- SnOHBr (#12): r²SCAN+rVV10 highest Γ-point phonon frequency without LO–TO splitting 3662 cm⁻¹, phonon frequency ω of the strongest Raman-active mode with 120 < ω < 400 cm⁻¹ 164 cm⁻¹, Raman scattering efficiency of the strongest peak in the 120–400 cm⁻¹ range 354.7 10⁻⁹ per cm and steradian, peak area of the strongest Raman mode in the 120–400 cm⁻¹ region normalized to the area of the entire spectrum 6 %, Raman efficiency summed over all non-longitudinal modes between 120 and 400 cm⁻¹ 530.5 10⁻⁹ per cm and steradian